| crystal | space group | case | theory | result |
|---|---|---|---|---|
| La₃Pt₂NiSn₃ | - | slab model of the (101̄0) surface, about 13 Å thick (on the ordered crystal's own axes), with Lu for the outermost La | HISS | computed bandgap 0.00 eV |
| Y₂Sc₄InN₇ | #166 | neutral Sc vacancy defect (Vac(Sc)) (site 2 of 2), 42-atom cell | hybrid DFT (HSE06) | computed widest gap in the density of states around E_F 1.556 eV; computed HOMO-LUMO energy gap ΔE_HL 0.000 eV; maximum site-projected spin moment 0.274 μB |